Computed values

According to MACE-MPA-0 (machine-learned potential), Sc8Si [I4/mmm] (on the lattice of Hf8Si) has an elastic stiffness constant C44 of 53.91 GPa, a VRH Poisson's ratio of 0.300, a polycrystalline longitudinal sound velocity of 5.958 km/s, a speed of sound (shear waves, polycrystal) of 3.187 km/s and a θ_D from elastic constants of 384.8 K.